Simulation summary

Crystal, Space group, Case, Method, Remark, Result
ordered CaZnGe0.5Sn0.5, P-6m2, -, optB88-vdW, without LO-TO splitting, highest phonon wavenumber at q = 0 (without LO–TO splitting) 222 cm-1
HfCuAl, P4/nmm, on the lattice of HfCuSn, r²SCAN+SOC, -, mean density of states in a window of roughly ±0.2 eV centred on E_F 0.654 states/eV per atom
Y3Ga2InN6, C2/m, -, r²SCAN, -, E_f -0.9 eV per atom
ordered Cs2PtSTe0.5Se0.5, Cm, -, PBEsol, -, longitudinal sound velocity v_l (polycrystalline) 2.700 km/s; polycrystalline transverse sound velocity 1.377 km/s; Debye characteristic temperature from elastic data 146.1 K
hexagonal tungsten disilicide, P6222, [1-100] axis strained uniaxially by +1%, PBEsol, -, lowest zone-center optical phonon frequency (negative if imaginary) 153.9 cm-1
Ba1 Y1, P-3m1, -, PBEsol, -, electron-phonon resistivity at 300 K 102 μΩ·cm
Co2 Ge2 Pb1, P-3m1, -, LDA, -, bulk modulus B_0 130 GPa
Ti4Ru3Ag, Pmmm, -, PET-OMat-S (machine-learned potential), -, lowest zone-center optical phonon frequency (negative if imaginary) 65.45 cm-1
ordered CaMnSn0.75Ge0.25, I4mm, -, MACE-MPA-0 (machine-learned potential), not the ground state; without LO-TO splitting, highest phonon wavenumber at q = 0 (without LO–TO splitting) 185 cm-1
Bi1 Ca2 Rb2 Sb1, P4mm, -, SevenNet-0 (machine-learned potential), doubtful: it relaxed to a cell whose proportions differ from the given one's by over 8%, lowest zone-center optical phonon frequency (negative if imaginary) 43.93 cm-1
Ga1 Mg2 Pd3, P-3m1, -, r²SCAN, -, E_f -0.7 eV per atom
BaPdGe3, I4mm, -1% uniaxial strain along [110], MS0, -, volume per atom 21 Å³/atom